{"compound": "PtBe4C", "space_group": "P4/mmm, no. 123", "method": "r2SCAN+rVV10", "volume [Å³ per atom]": 8.8}
{"compound": "Nb2OCl7", "space_group": "Fmm2, no. 42", "method": "r2SCAN+rVV10", "volume [Å³ per atom]": 29.4}